Simulation summary

With hybrid DFT (HSE06), we obtain for tetragonal MgZr4Zn (space group #123) a calculated band gap of 0.00 eV. Calculations on a lead dopant on a thallium site in rhombohedral KTlI2 (space group #166) (1 out of 7) with hybrid DFT (HSE06) yield a calculated widest band gap in the vicinity of the Fermi level of 2.741 eV, a calculated E_gap (HOMO-LUMO) of 0.845 eV and a total spin moment per cell of 1 μ_B. With CHGNet 0.3.0 (machine-learned potential), we obtain for orthorhombic LaFe2AlO6 (100) (space group #44) (5.6 Å slab) a surface energy per unit area of 0.66 J/m2. Calculations on orthorhombic MgZn3O4 (010) (space group #63) (7.8 Å slab) with vdW-DF2 yield an ionization energy of 5.31 eV. Calculations on B1 PbTe with TASK yield a calculated widest band gap in the vicinity of the Fermi level of 1.693 eV and a calculated E_gap (HOMO-LUMO) of 1.693 eV. When PbTe (Fm-3m) is measured, the band gap is 0.29 eV (cubic, 300 K). Calculations on BaPb4Te4S (space group Immm) with hybrid DFT (HSE06) yield an avg. distance from S to its 6 NNs of 3.158 Å. With HSE06+D3(BJ), we obtain for a nanosheet of trigonal InGeTe3 (space group #162) (thickness of 4 layers) an electron affinity (EA) of 4.44 eV. Calculations on In substituting for Pd in PdAu2Zn5 (space group C2/m) (1 in 4) with DFT (r2SCAN) yield a density of states within about 0.4 eV of the Fermi energy of 0.222 states/eV per atom. With DFT-PBEsol, we obtain for orthorhombic Ba3CaRu4O12 (space group #38) a D_calc of 7.064 g cm⁻³, a mean NN distance of 2.109 Å, a lattice parameter a of 7.890 Å, a cell length b of 7.916 Å, a lattice parameter c of 7.891 Å and an avg. distance from Ca to its 8 NNs of 2.617 Å. Calculations on a thin film exposing the (110) face of YInBi2 (roughly 9 Å in thickness, outermost Y sites occupied by Lu) with MS0 (remark: doubtful) yield a density of states within about 0.2 eV of the Fermi energy of 0.483 states/eV per atom. With DFT-PBEsol, we obtain for orthorhombic WMoIrAg (010) (space group #25) (6.7 Å slab) an E_vac − EF of 5.04 eV. Calculations on a neutral vacant zinc site (site 1 of 3) in monoclinic Cd3Zn3S4Te2 (space group #8) (36-atom supercell, referenced to the pure elements) with DFT (LDA) (remark: doubtful: it includes the strain energy of another functional's geometry) yield a ΔEf of 2.12 eV. Calculations on tetragonal Ag2CdSiTe4 (100) (space group #121) (12.5 Å slab) with hybrid DFT (HSE06) yield an ionization energy of 5.95 eV. With DFT (r2SCAN), we obtain for triclinic Sr4Ca4Mg3Ag (space group #1) a formation energy per atom of -0.05 eV per atom. With DFT (r2SCAN), we obtain for AlNbO4 (space group C2/c) a lattice parameter a of 6.283 Å, a cell length b of 10.16 Å and a lattice parameter c of 4.695 Å. Calculations on Mn substituting for Fe in FeSO4F (space group C2/c) (1 in 4) with r²SCAN+rVV10 (remark: not the ground state) yield a substitution energy E_sub of -0.96 eV.